Calculated properties

corundum (Al2O3), interstitial iron, +3 charge state, S = 1/2, near-Ci symmetry by DD-PBE0 on HSE06 geometries -> total spin-up minus spin-down population of the Al atoms 0.00 electrons, total spin-up minus spin-down population of the Fe atoms 0.99 electrons, total spin-up minus spin-down population of the O atoms 0.01 electrons